Calculated properties

| Compound | Space group | System | Functional | Remark | Isotropic component of the ⁹¹Zr hyperfine tensor [MHz] |
|---|---|---|---|---|---|
| monoclinic zirconia | #14 | N replacing O complexed with N replacing O (NO–NO), charge +2, spin 1, on the O site with 3 Zr at a mean 2.09 Å and the O site with 3 Zr at a mean 2.09 Å, about C1 symmetry, nucleus: Zr with 5 O at 2.03 to 2.17 Å and 2 N at 2.23 to 2.38 Å, 2.23 Å from the atom with the most spin | HSE06 | the ground state is unsure; the isotropic part is numerically unsure by about 3 MHz; the isotropic part lacks core polarization | 14.2 |